With r2SCAN + harmonic transition-state theory, we obtain for an N vacancy near the interface of SiO2 on the polar faces of Al0.25Ga0.75N (0.7 Å into the Al0.25Ga0.75N from interface 2, the N face, (000-1), of Al0.25Ga0.75N against SiO2, total charge +2, reaction: H in the N vacancy → the vacancy + H on a nearby anion) (remark: one path at one site in one model; may include a change elsewhere in the stack; only H's modes are counted; no tunnelling; not checked against measurements) a hydrogen-to-deuterium isotope effect on the forward reaction rate at 125 °C of 1.8 and a hydrogen-to-deuterium isotope effect on the forward reaction rate at 400 °C of 1.6.

With r2SCAN+rVV10, we obtain for P [Cmce, orthorhombic] (orthorhombic black phosphorus, a < c < b setting, relaxed uniaxial [010] tension) (remark: past the first instability in r2SCAN+rVV10) a min. phonon freq. (7.5% tensile strain, small-supercell q-points, excl. Γ acoustic modes, imaginary if < 0) of 0.36 THz and a min. phonon freq. (10% tensile strain, small-supercell q-points, excl. Γ acoustic modes, imaginary if < 0) of 0.34 THz.